Simulation summary

rhombohedral Fe<sub>2</sub>Co<sub>3</sub>(10-11) (R-3m), 8.5 Å thick layer by optPBE-vdW (remark: not the ground state; doubtful: it includes the strain energy of another functional's geometry) → surface energy 2.4 J/m²